Calculated properties

* potassium silver selenide (KAgSe) (space group P4/nmm): r²SCAN+rVV10 shifted to the HSE06 gap calculated absorption onset energy minus bandgap 0.03 eV, direct absorption edge (α = 10 μm⁻¹) 2.93 eV, linear absorption coefficient (direct transitions, 589 nm) 4.2 per μm, photovoltaic efficiency limit of a 0.5 μm film from direct optical transitions 30.9 %